Simulation summary

HSE06 + spin-orbit coupling gives electrons in BaSr3Bi2O in I4mm a thermoelectric power at 300 K and a carrier density of 1e+18 cm⁻³ of -316 μV K⁻¹, a thermoelectric power at 300 K and a carrier density of 1e+19 cm⁻³ of -140 μV K⁻¹ and a thermoelectric power at 300 K and a carrier density of 1e+20 cm⁻³ of -43 μV K⁻¹. r2SCAN+U gives Sr2ScWO6 in No. 148 a cell volume per atom of 12.9 Å³/atom.